Relaxed structures from a DFT study of these cases:
- the sublimation Sr2(iPr-guan)4(s) → Sr2(iPr-guan)4(g); molecular crystal
- the sublimation 1/2 Sr2(iPr-guan)4(s) → SrC18H40N6(g); molecular crystal
- solid Sr2(iPr-guan)4; molecular crystal
- gaseous Sr2(iPr-guan)4
- gaseous SrC18H40N6, the monomer of Sr2(iPr-guan)4

They can include metastable forms, forms that only their symmetry keeps from distorting, and reference structures, such as a clean host or a free molecule. Many lattices were held, and may come from another functional.

The crystal (SrC18H40N6), relaxed in rev-vdW-DF2 with the lattice free:
{"group": "P-1", "cell": {"a": 9.83, "b": 11.69, "c": 21.33, "alpha": 89.9, "beta": 85.09, "gamma": 69.37}, "sites": [["C", "2i", 0.0023, 0.4546, 0.1035], ["C", "2i", 0.0086, 0.8834, 0.6687], ["C", "2i", 0.0121, 0.671, 0.8884], ["C", "2i", 0.0344, 0.1302, 0.8601], ["C", "2i", 0.0665, 0.6394, 0.3512], ["C", "2i", 0.0667, 0.7223, 0.4594], ["C", "2i", 0.0811, 0.5288, 0.5927], ["C", "2i", 0.0882, 0.9323, 0.9137], ["C", "2i", 0.1293, 0.4443, 0.6482], ["C", "2i", 0.144, 0.4443, 0.8773], ["C", "2i", 0.146, 0.1886, 0.5999], ["C", "2i", 0.1532, 0.0945, 0.3137], ["C", "2i", 0.1838, 0.0923, 0.2418], ["C", "2i", 0.1919, 0.5052, 0.6958], ["C", "2i", 0.2038, 0.0758, 0.9454], ["C", "2i", 0.206, 0.8313, 0.0869], ["C", "2i", 0.232, 0.7186, 0.0441], ["C", "2i", 0.2487, 0.3947, 0.1382], ["C", "2i", 0.2494, 0.0038, 0.4434], ["C", "2i", 0.2685, 0.0909, 0.8014], ["C", "2i", 0.2792, 0.984, 0.7571], ["C", "2i", 0.2828, 0.6976, 0.3427], ["C", "2i", 0.287, 0.3565, 0.0221], ["C", "2i", 0.3105, 0.1588, 0.3762], ["C", "2i", 0.3311, 0.7435, 0.2803], ["C", "2i", 0.3505, 0.836, 0.1062], ["C", "2i", 0.353, 0.1671, 0.771], ["C", "2i", 0.3594, 0.3533, 0.4751], ["C", "2i", 0.3932, 0.7457, 0.5849], ["C", "2i", 0.4007, 0.1892, 0.0912], ["C", "2i", 0.4158, 0.6366, 0.3793], ["C", "2i", 0.4474, 0.6384, 0.7627], ["C", "2i", 0.4583, 0.243, 0.4339], ["C", "2i", 0.4721, 0.552, 0.8705], ["C", "2i", 0.4869, 0.3611, 0.1749], ["C", "2i", 0.4963, 0.031, 0.5939], ["H", "2i", 0.0024, 0.6197, 0.6093], ["H", "2i", 0.0066, 0.9253, 0.8833], ["H", "2i", 0.0083, 0.282, 0.4997], ["H", "2i", 0.0282, 0.4648, 0.0525], ["H", "2i", 0.031, 0.4889, 0.5585], ["H", "2i", 0.034, 0.8807, 0.6172], ["H", "2i", 0.0401, 0.9557, 0.6895], ["H", "2i", 0.0465, 0.6819, 0.8388], ["H", "2i", 0.0574, 0.9117, 0.9624], ["H", "2i", 0.0774, 0.7949, 0.6863], ["H", "2i", 0.0914, 0.2537, 0.0981], ["H", "2i", 0.0932, 0.8061, 0.4658], ["H", "2i", 0.0952, 0.6802, 0.9176], ["H", "2i", 0.1044, 0.5834, 0.7204], ["H", "2i", 0.1238, 0.1828, 0.2232], ["H", "2i", 0.1274, 0.7171, 0.0297], ["H", "2i", 0.1358, 0.353, 0.8822], ["H", "2i", 0.1401, 0.0747, 0.4466], ["H", "2i", 0.1432, 0.0962, 0.5907], ["H", "2i", 0.1497, 0.0237, 0.2186], ["H", "2i", 0.1568, 0.9129, 0.0589], ["H", "2i", 0.1673, 0.6423, 0.4599], ["H", "2i", 0.1721, 0.0768, 0.9967], ["H", "2i", 0.1758, 0.5442, 0.5677], ["H", "2i", 0.1789, 0.4531, 0.8276], ["H", "2i", 0.1839, 0.1899, 0.6467], ["H", "2i", 0.1947, 0.86, 0.8978], ["H", "2i", 0.2074, 0.7788, 0.3701], ["H", "2i", 0.2101, 0.1656, 0.9337], ["H", "2i", 0.2108, 0.3206, 0.0006], ["H", "2i", 0.2184, 0.0028, 0.3296], ["H", "2i", 0.2186, 0.3602, 0.6295], ["H", "2i", 0.2224, 0.9262, 0.7794], ["H", "2i", 0.2256, 0.2038, 0.564], ["H", "2i", 0.2273, 0.0191, 0.7136], ["H", "2i", 0.2298, 0.4497, 0.9058], ["H", "2i", 0.2381, 0.7989, 0.2546], ["H", "2i", 0.2429, 0.4569, 0.0215], ["H", "2i", 0.2437, 0.9208, 0.4203], ["H", "2i", 0.2452, 0.4405, 0.7314], ["H", "2i", 0.2534, 0.3436, 0.4889], ["H", "2i", 0.2727, 0.5401, 0.6721], ["H", "2i", 0.28, 0.9792, 0.4918], ["H", "2i", 0.2835, 0.634, 0.0695], ["H", "2i", 0.3008, 0.2135, 0.7295], ["H", "2i", 0.3014, 0.0708, 0.2286], ["H", "2i", 0.3041, 0.7172, 0.0012], ["H", "2i", 0.315, 0.006, 0.9365], ["H", "2i", 0.3218, 0.8251, 0.6143], ["H", "2i", 0.3239, 0.0499, 0.8434], ["H", "2i", 0.3286, 0.6593, 0.7704], ["H", "2i", 0.3318, 0.9168, 0.1368], ["H", "2i", 0.3373, 0.7389, 0.543], ["H", "2i", 0.3381, 0.4379, 0.4483], ["H", "2i", 0.3526, 0.5802, 0.8796], ["H", "2i", 0.3545, 0.1307, 0.0658], ["H", "2i", 0.357, 0.2378, 0.8041], ["H", "2i", 0.3853, 0.6098, 0.4264], ["H", "2i", 0.3916, 0.3244, 0.992], ["H", "2i", 0.394, 0.9261, 0.7436], ["H", "2i", 0.3946, 0.8022, 0.2884], ["H", "2i", 0.401, 0.1644, 0.1409], ["H", "2i", 0.4019, 0.6658, 0.2494], ["H", "2i", 0.4068, 0.663, 0.6125], ["H", "2i", 0.4085, 0.7542, 0.1324], ["H", "2i", 0.4087, 0.3643, 0.5183], ["H", "2i", 0.423, 0.8401, 0.0644], ["H", "2i", 0.4288, 0.9888, 0.6221], ["H", "2i", 0.4544, 0.0516, 0.547], ["H", "2i", 0.4602, 0.7327, 0.8459], ["H", "2i", 0.463, 0.7077, 0.7304], ["H", "2i", 0.466, 0.1083, 0.7555], ["H", "2i", 0.4766, 0.161, 0.4628], ["H", "2i", 0.477, 0.6984, 0.385], ["H", "2i", 0.4822, 0.4493, 0.084], ["H", "2i", 0.4829, 0.1198, 0.6173], ["H", "2i", 0.4851, 0.8322, 0.929], ["H", "2i", 0.4864, 0.5422, 0.1498], ["H", "2i", 0.4902, 0.5534, 0.3535], ["H", "2i", 0.4961, 0.5472, 0.7389], ["N", "2i", 0.0012, 0.279, 0.5982], ["N", "2i", 0.0064, 0.4171, 0.6807], ["N", "2i", 0.0974, 0.0528, 0.9097], ["N", "2i", 0.1105, 0.83, 0.1433], ["N", "2i", 0.1111, 0.4728, 0.1413], ["N", "2i", 0.1163, 0.168, 0.8174], ["N", "2i", 0.1964, 0.1891, 0.3415], ["N", "2i", 0.2076, 0.6129, 0.3298], ["N", "2i", 0.3132, 0.3169, 0.0856], ["N", "2i", 0.3276, 0.3946, 0.1875], ["N", "2i", 0.3531, 0.0498, 0.4103], ["N", "2i", 0.386, 0.2348, 0.3781], ["Sr", "2i", 0.0973, 0.6495, 0.2116], ["Sr", "2i", 0.2374, 0.3829, 0.3022]]}

A free molecule (36 C, 80 H, 12 N and 2 Sr atoms), relaxed in rev-vdW-DF2:
130
pbc="F F F"
H 3.734 -1.889 4.973
H 4.823 -3.304 5.074
H 3.328 -3.259 6.052
H 2.622 -5.441 4.841
H 4.085 -5.448 3.813
H 2.462 -5.366 3.06
H -4.182 5.316 -3.676
H -2.564 6.047 -3.88
H -3.006 5.264 -2.329
H -2.343 2.659 -5.513
H -2.261 4.407 -5.885
H -3.845 3.629 -5.603
H -5.035 -0.242 0.408
H -5.45 -0.552 2.127
H -5.659 -1.836 0.903
H -2.483 -2.87 2.422
H -4.069 -3.508 1.877
H -3.978 -2.391 3.269
H 4.177 -0.539 -1.67
H 5.315 0.687 -1.058
H 4.787 0.737 -2.765
H 2.759 3.364 -1.114
H 4.141 3.082 -2.194
H 4.376 2.989 -0.424
H -0.998 -1.343 3.788
H -1.075 -2.067 5.417
H -0.64 -3.08 4.01
H 2.189 -0.141 5.469
H 0.63 -0.371 6.312
H 0.678 0.405 4.708
H 2.666 -5.543 0.504
H 4.207 -5.235 -0.349
H 2.758 -4.264 -0.729
H 4.104 -2.11 -0.221
H 5.545 -3.099 0.153
H 4.914 -1.936 1.359
H 1.347 3.134 -2.943
H 1.529 4.825 -3.499
H 0.338 3.745 -4.278
H -0.466 5.266 -0.308
H 1.071 5.687 -1.121
H 0.804 4.037 -0.475
H -3.05 0.384 -5.354
H -4.666 -0.187 -4.848
H -3.206 -0.739 -3.984
H -4.24 0.115 -1.75
H -5.69 0.644 -2.654
H -4.78 1.809 -1.643
H -3.354 1.778 3.931
H -1.729 1.243 3.417
H -3.061 0.063 3.539
H -1.8 3.053 1.557
H -3.446 3.525 2.054
H -3.123 3.031 0.367
H 0.156 -3.03 -1.15
H -0.744 -4.553 -1.05
H -0.049 -3.861 0.429
H -3.498 -2.023 -1.48
H -2.812 -3.534 -2.134
H -1.924 -1.998 -2.323
H 2.926 0.31 2.413
H 3.841 1.811 2.65
H 4.039 0.898 1.134
H 0.348 3.046 1.908
H 1.59 2.908 3.184
H 0.625 1.484 2.719
H 3.154 -2.222 -2.502
H 2.504 -2.169 -4.162
H 1.46 -2.666 -2.81
H -0.279 -0.859 -3.396
H 0.736 -0.481 -4.801
H 0.269 0.821 -3.694
H 1.378 -2.526 5.319
H 4.261 -4.257 1.952
H -0.798 5.318 -2.75
H -4.266 2.147 -4.041
H -4.262 1.241 1.685
H -2.503 -3.448 0.316
H 2.585 2.978 0.908
H 2.619 0.145 -3.286
N 3.063 -3.582 3.959
N -2.624 3.916 -3.874
N -3.662 -1.475 1.399
N 3.339 1.358 -1.337
N 1.624 -1.762 3.349
N 2.491 -3.099 1.684
N -1.19 3.33 -2.047
N -2.457 1.676 -3.023
N -2.419 0.514 0.876
C 3.763 -2.982 5.07
C 3.064 -5.026 3.912
C -3.109 5.197 -3.42
C -2.783 3.637 -5.281
C -5.012 -0.992 1.207
C -3.541 -2.621 2.276
C 4.453 0.518 -1.734
C 3.666 2.766 -1.247
C -0.526 -2.08 4.459
C 1.125 -0.389 5.328
C 3.315 -4.757 0.086
C 4.626 -2.661 0.58
C 0.8 4.017 -3.315
C 0.322 4.891 -0.979
C -3.674 0.125 -4.484
C -4.681 0.947 -2.323
C -2.81 1.096 3.256
C -2.871 2.83 1.421
C -0.55 -3.606 -0.523
C -2.562 -2.582 -1.635
C 3.307 1.211 1.895
C 1.122 2.39 2.333
C 2.267 -1.975 -3.104
C 0.569 -0.24 -3.739
C 0.961 -1.751 4.649
C 3.694 -3.734 1.16
C -0.284 4.441 -2.31
C -3.778 1.305 -3.513
C -3.169 1.376 1.791
C -1.841 -2.815 -0.304
C 2.16 2.025 1.273
C 1.825 -0.522 -2.902
C 2.387 -2.806 2.991
C -2.09 2.963 -2.974
C -2.533 -0.812 0.886
N -1.513 -1.538 0.353
N 1.467 1.29 0.202
N 1.547 -0.238 -1.487
C 2.133 0.816 -0.874
Sr 0.954 -1.245 0.938
Sr -0.911 1.011 -1.081

A free molecule (36 C, 80 H, 12 N and 2 Sr atoms), relaxed in rev-vdW-DF2:
130
pbc="F F F"
H 3.527 -2.107 5.171
H 4.529 -3.569 5.39
H 2.864 -3.533 6.037
H 2.619 -5.659 4.562
H 4.184 -5.498 3.716
H 2.652 -5.417 2.791
H -4.118 5.268 -3.842
H -2.501 5.991 -4.083
H -2.936 5.272 -2.499
H -2.284 2.537 -5.573
H -2.192 4.268 -6.018
H -3.78 3.511 -5.704
H -5.041 -0.206 0.481
H -5.395 -0.348 2.235
H -5.61 -1.754 1.154
H -2.362 -2.58 2.635
H -3.946 -3.301 2.2
H -3.842 -2.071 3.493
H 4.229 -0.407 -1.653
H 5.348 0.822 -1.01
H 4.817 0.906 -2.716
H 2.753 3.462 -1.017
H 4.142 3.219 -2.096
H 4.372 3.096 -0.328
H -0.631 -3.485 3.709
H -0.7 -3.394 5.494
H 0.656 -4.225 4.688
H 0.326 0.098 4.608
H -0.869 -0.888 5.495
H -0.877 -0.868 3.712
H 3.002 -5.424 0.405
H 4.549 -4.984 -0.375
H 3.053 -4.092 -0.771
H 4.252 -1.878 -0.126
H 5.731 -2.803 0.26
H 4.995 -1.73 1.489
H 1.435 3.108 -2.925
H 1.631 4.766 -3.569
H 0.474 3.636 -4.329
H -0.488 5.387 -0.49
H 1.084 5.756 -1.262
H 0.784 4.149 -0.526
H -4.639 -0.262 -4.787
H -3.189 -0.791 -3.891
H -3.014 0.265 -5.312
H -4.218 0.186 -1.7
H -5.658 0.681 -2.639
H -4.744 1.887 -1.683
H -3.513 2.127 3.79
H -1.861 1.574 3.396
H -3.189 0.393 3.53
H -1.829 3.248 1.428
H -3.495 3.753 1.814
H -3.092 3.158 0.178
H 0.168 -2.969 -1.005
H -0.746 -4.471 -0.811
H -0.01 -3.728 0.617
H -1.923 -1.972 -2.177
H -3.484 -1.95 -1.311
H -2.815 -3.493 -1.903
H 4.017 0.945 1.232
H 2.884 0.373 2.5
H 3.805 1.866 2.743
H 0.315 3.1 1.937
H 1.535 2.978 3.236
H 0.586 1.545 2.76
H 3.253 -2.119 -2.429
H 2.581 -2.12 -4.081
H 1.564 -2.6 -2.701
H 0.799 -0.472 -4.752
H 0.3 0.839 -3.669
H -0.209 -0.848 -3.341
H 1.363 -1.97 5.488
H 4.447 -4.097 1.969
H -0.726 5.284 -2.939
H -4.213 2.101 -4.089
H -4.304 1.454 1.542
H -2.465 -3.296 0.537
H 2.583 3.045 0.991
H 2.665 0.223 -3.245
N 3.053 -3.702 3.914
N -2.557 3.863 -3.989
N -3.609 -1.306 1.542
N 3.361 1.468 -1.274
N 1.55 -1.908 3.351
N 2.626 -3.032 1.66
N -1.133 3.339 -2.136
N -2.412 1.658 -3.045
N -2.432 0.676 0.864
C 3.504 -3.204 5.191
C 3.138 -5.135 3.733
C -3.043 5.161 -3.587
C -2.718 3.527 -5.383
C -4.974 -0.871 1.351
C -3.431 -2.37 2.507
C 4.488 0.655 -1.69
C 3.669 2.879 -1.158
C -0.024 -3.363 4.623
C -0.224 -0.856 4.602
C 3.612 -4.582 0.043
C 4.775 -2.434 0.67
C 0.899 3.965 -3.367
C 0.327 4.971 -1.104
C -3.644 0.054 -4.434
C -4.649 0.991 -2.318
C -2.931 1.408 3.191
C -2.894 3.02 1.253
C -0.53 -3.504 -0.332
C -2.553 -2.52 -1.454
C 3.277 1.269 1.981
C 1.086 2.451 2.379
C 2.354 -1.902 -3.026
C 0.625 -0.215 -3.695
C 0.748 -2.036 4.566
C 3.884 -3.58 1.169
C -0.224 4.439 -2.429
C -3.736 1.28 -3.52
C -3.217 1.591 1.696
C -1.812 -2.694 -0.123
C 2.146 2.091 1.339
C 1.885 -0.455 -2.851
C 2.405 -2.875 2.974
C -2.034 2.942 -3.049
C -2.507 -0.645 0.968
N -1.475 -1.386 0.468
N 1.477 1.361 0.249
N 1.597 -0.159 -1.441
C 2.162 0.902 -0.823
Sr 1.027 -1.181 0.978
Sr -0.875 1.06 -1.07

A free molecule (18 C, 40 H, 6 N and 1 Sr atoms), relaxed in rev-vdW-DF2:
65
pbc="F F F"
H 1.325 3.093 2.547
H 2.537 4.176 1.803
H 2.91 3.347 3.342
H 4.945 2.329 2.063
H 4.471 3.075 0.509
H 4.573 1.293 0.653
H -2.18 -0.429 -3.588
H -3.896 0.056 -3.456
H -3.476 -1.584 -4.031
H -4.353 -1.978 -0.385
H -4.912 -2.432 -2.023
H -5.208 -0.781 -1.405
H 1.188 -1.617 3.873
H 2.217 -0.881 5.127
H 2.887 -1.19 3.5
H -0.048 1.958 4.036
H 0.456 0.962 5.431
H -0.554 0.258 4.137
H 4.31 0.249 -1.6
H 3.596 1.099 -3.001
H 2.872 -0.421 -2.41
H 0.578 0.782 -2.155
H 1.341 2.281 -2.766
H 0.505 2.282 -1.188
H -1.314 1.509 1.26
H -2.839 2.387 0.942
H -1.826 1.834 -0.42
H -4.049 -1.061 1.917
H -4.167 0.68 2.306
H -2.667 -0.218 2.66
H -0.155 -1.326 -4.283
H 0.212 -3.042 -4.619
H 1.157 -2.138 -3.403
H 0.608 -3.975 -1.688
H -0.378 -4.846 -2.89
H -1.105 -4.359 -1.333
H 2.35 1.221 3.806
H 2.956 2.235 -0.866
H -3.787 0.352 -0.144
H -1.828 -2.846 -3.171
N 2.906 2.117 1.597
N -3.192 -1.225 -1.946
N 1.253 0.471 2.145
N 2.142 0.479 0.023
N -2.03 -0.826 0.112
N -0.859 -1.696 -1.666
C 2.398 3.231 2.365
C 4.286 2.211 1.18
C -3.184 -0.783 -3.322
C -4.477 -1.615 -1.413
C 1.986 -0.872 4.049
C 0.278 0.953 4.344
C 3.364 0.515 -2.096
C 1.142 1.685 -1.859
C -2.187 1.572 0.587
C -3.494 -0.111 1.938
C 0.148 -2.28 -3.826
C -0.405 -4.051 -2.126
C 1.527 0.517 3.573
C 2.447 1.294 -1.149
C -2.937 0.23 0.553
C -0.827 -2.698 -2.721
C 2.096 1.018 1.254
C -2.021 -1.249 -1.164
Sr 0.392 -1.221 0.477

A free molecule (18 C, 40 H, 6 N and 1 Sr atoms), relaxed in rev-vdW-DF2:
65
pbc="F F F"
H 4.822 -0.978 3.137
H 4.588 0.705 3.688
H 4.733 0.359 1.943
H 2.263 0.432 4.755
H 2.637 -1.3 4.522
H 1.14 -0.613 3.824
H -5.025 0.867 -1.094
H -4.685 1.8 -2.58
H -3.601 1.942 -1.161
H -4.754 -0.56 -3.629
H -4.749 -1.503 -2.111
H -3.386 -1.651 -3.27
H 2.987 -2.7 -1.347
H 4.638 -3.183 -0.884
H 4.333 -1.528 -1.484
H 2.884 -2.702 2.433
H 3.742 -3.88 1.406
H 2.096 -3.339 0.968
H 2.414 2.749 1.581
H 1.085 3.775 2.193
H 0.958 3.028 0.58
H -1.336 0.889 2.701
H -1.249 1.84 1.196
H -1.177 2.668 2.779
H -2.232 -1.013 1.152
H -3.453 -2.316 1.057
H -3.708 -0.785 0.18
H -0.641 -3.57 -1.116
H -1.694 -3.988 0.266
H -0.472 -2.707 0.445
H -2.081 3.667 -1.364
H -1.56 4.412 -2.902
H -0.359 3.688 -1.798
H -0.652 1.163 -4.604
H 0.492 2.238 -3.749
H -0.74 2.933 -4.835
H 4.625 -1.595 0.992
H 0.998 1.554 3.27
H -2.95 -2.634 -1.359
H -2.542 2.144 -3.319
N 2.89 -0.124 2.795
N -3.391 0.147 -2.211
N 2.738 -0.723 0.466
N 1.009 0.437 1.44
N -1.464 -1.093 -1.477
N -1.233 1.143 -1.972
C 4.327 -0.016 2.891
C 2.197 -0.406 4.034
C -4.213 1.245 -1.747
C -4.103 -0.95 -2.824
C 3.921 -2.347 -0.873
C 3.061 -3.013 1.393
C 1.319 2.868 1.612
C -0.866 1.766 2.229
C -2.949 -1.52 0.484
C -1.197 -3.157 -0.259
C -1.378 3.578 -2.206
C -0.552 2.135 -4.097
C 3.643 -1.866 0.553
C 0.657 1.62 2.219
C -2.207 -2.105 -0.727
C -1.518 2.223 -2.905
C 2.218 -0.142 1.561
C -2.027 0.061 -1.885
Sr 0.726 -0.069 -0.954
